DFT results

LaNiInRuO6 (P2/c, #13)
functional: r2SCAN+U
E_form: -2.03 eV/atom

Lu2MoO5 (C2/m)
functional: r²SCAN
mass per unit volume: 8.61 g/cc
energy relative to competing phases: 44 meV per atom
cohesive energy of the solid: 6.75 eV/atom

LiGdHfO4 (P2/c, #13)
functional: r²SCAN
cell volume per atom: 12.3 Å³/atom

Sn2SiO4 (P2, #3)
functional: r2SCAN+rVV10
E_form: -2.11 eV/atom

Co2CuGe3 (P63cm)
functional: r²SCAN
mass per unit volume: 8.06 g/cc
energy relative to competing phases: 82 meV per atom
cohesive energy of the solid: 4.15 eV/atom
total DOS at the Fermi energy: 0.41 per eV per atom

AuSbSe2 (C2/c, #15)
functional: r2SCAN+rVV10
E_form: -0.19 eV/atom

SrZrSi (Cmcm, #63)
functional: r²SCAN
maximum local magnetic moment: 0.25 μ_B
net magnetization: 0.00 T
unsigned degree of spin polarisation at EF: 0.00 %
energy change from FM to the most stable non-FM ordering: -29 meV per magnetic atom

Ni3Mo2N4 (C2/m)
functional: r²SCAN
total magnetic moment per atom: 0.00 Bohr magnetons per atom

Mg6SbAs3 (Ia-3, #206)
functional: r2SCANh
calculated VBM–CBM gap: 1.87 eV

TiTaO4 (P2_1/c, #14)
functional: r2SCAN+U
cell volume per atom: 12.7 Å³/atom

SrC2 (Pa-3, #205)
functional: PBEsol
total magnetic moment per atom: 0.00 Bohr magnetons per atom

Ba2Si(BF4)2F6 (P1)
functional: G₀W₀@r2SCAN
offset of the lowest direct bandgap above the fundamental bandgap in one-shot GW before excitonic corrections: 0.02 eV

CuTiTaO5 (P2_1/c, #14)
functional: HSE06
calculated VBM–CBM gap: 2.52 eV

Ti2Ru2Si (P6_3/mmc, #194)
functional: r²SCAN
E_form: -0.83 eV/atom

ZrTi2Fe2Rh3Sn3 (P3m1)
functional: r²SCAN
cell volume per atom: 16.7 Å³/atom

ThScNi (Ima2, #46)
functional: r²SCAN
modulus of rigidity (G): 22 GPa
elastic modulus: 59 GPa